At the PET-OMAD-S (machine-learned potential) level, an ultrathin sheet of PtSnNb2S8 (remark: doubtful: the cell and its end members may not have kept one structure) shows a mixing energy relative to isostructural NbSnS4 and NbPtS4 sheets of 10.24 meV per atom.